Simulation summary

Calculations on a C atom (in CH3Ga; bonded to 3 H and Ga) of the adsorbed product of the step O-H* + O-GaMe2* → (O)2GaMe* + CH4 (earlier: GaMe3 binds at O-H and loses Me as CH4) on a-SiO₂ (4.1 OH/nm²) (adsorption density 0.69 nm⁻²) with HSE06 ΔSCF on r2SCAN+rVV10 geometries (remark: its lab check passed, but had no case like this; one small patch, and a learned potential made the glass; the surface is metastable, as it has a lower form; the product may have lower forms) yield a C 1s binding energy (referenced to the vacuum level of the adsorbate-free surface, calibrated to one measured line) of 290.40 eV. With r2SCAN ΔSCF on r2SCAN+rVV10 geometries, we obtain for a C atom (in C2H4; bonded to 2 H and C, and to 2 Ru of the surface; one of 2 alike) of the adsorbed product of the step Et* → CH2=CH2* + H* (earlier: Et is adsorbed alone) on Ru(0001) (clean surface) (adsorption density 0.99 nm⁻²) (remark: the product may have lower forms) a C 1s BE (vs. EF, one-point calibration to experiment) of 284.31 eV.